Calculated properties

Formula & Symmetry & Case & Functional & Result \\
\hline
Mn2B2Si & Cmmm & - & r2SCAN meta-GGA & average DOS within approximately ±0.2 eV of the Fermi level 0.342 states/eV per atom \\
ordered Sn0.5Ge0.25Si0.25 & P-4m2 & (001)-plane biaxial strain: -0.5% & PET-OMAD-S (machine-learned potential) & energy relative to the unstrained structure 0.340 meV per atom; average in-plane stress (tensile positive) -0.397 GPa \\